{"compound": "PtNi3Ti2Si2", "space_group": "No. 6", "system": "under uniaxial strain of +1.2% in the [001] direction", "method": "PBE", "lattice constant a [Å]": 4.720, "lattice constant b [Å]": 4.049, "lattice constant c [Å]": 5.572, "density [g/cm³]": 8.208, "mean distance to the nearest neighbour [Å]": 2.446, "shortest distance from Pt to its first shell of neighbours [Å]": 2.441}
{"compound": "Co3NiSi8", "space_group": "No. 47", "system": "(001)-plane biaxial strain: +1%", "method": "PBEsol", "lattice constant a [Å]": 3.799, "lattice constant b [Å]": 5.377, "lattice constant c [Å]": 7.469, "density [g/cm³]": 5.008, "mean distance to the nearest neighbour [Å]": 2.298, "shortest distance from Ni to its first shell of neighbours [Å]": 2.329}
{"compound": "ordered Hf0.5Zr0.5SnS4", "space_group": "No. 12", "system": "under uniaxial strain of -0.5% in the [010] direction", "method": "r2SCAN", "lattice constant a [Å]": 12.82, "lattice constant b [Å]": 7.307, "lattice constant c [Å]": 7.339, "density [g/cm³]": 4.473, "mean distance to the nearest neighbour [Å]": 2.549, "shortest distance from Zr to its first shell of neighbours [Å]": 2.567}
{"compound": "ordered GaP0.4As0.6", "space_group": "No. 119", "method": "PBE", "lattice constant a [Å]": 3.995, "lattice constant c [Å]": 28.23, "density [g/cm³]": 4.682, "mean distance to the nearest neighbour [Å]": 2.440, "shortest distance from Ga to its first shell of neighbours [Å]": 2.409, "longest distance from Ga to its first shell of neighbours [Å]": 2.472}
{"compound": "ordered YTa0.5Nb0.5O4", "space_group": "No. 5", "system": "(001)-plane biaxial strain: +1%", "method": "PBEsol", "lattice constant a [Å]": 7.029, "lattice constant b [Å]": 11.01, "lattice constant c [Å]": 5.050, "density [g/cm³]": 6.568, "mean distance to the nearest neighbour [Å]": 1.959, "shortest distance from Y to its first shell of neighbours [Å]": 2.295}
{"compound": "PbSiC2", "space_group": "P-4m2", "method": "PBEsol", "lattice constant a [Å]": 3.363, "lattice constant c [Å]": 4.851, "density [g/cm³]": 7.849, "mean distance to the nearest neighbour [Å]": 2.009}
{"compound": "ordered PbSn2S1.5Se1.5", "space_group": "No. 6", "system": "under uniaxial strain of -0.5% in the [001] direction", "method": "PBE", "lattice constant a [Å]": 7.363, "lattice constant b [Å]": 4.244, "lattice constant c [Å]": 10.46, "density [g/cm³]": 6.213, "mean distance to the nearest neighbour [Å]": 2.886, "shortest distance from S to its first shell of neighbours [Å]": 2.816}
{"compound": "Li4H4SeSO10", "space_group": "P1", "system": "+1% uniaxial strain along [100]", "method": "PBEsol", "lattice constant a [Å]": 4.902, "lattice constant b [Å]": 5.532, "lattice constant c [Å]": 8.293, "density [g/cm³]": 2.337, "mean distance to the nearest neighbour [Å]": 1.470, "shortest distance from Li to its first shell of neighbours [Å]": 1.922}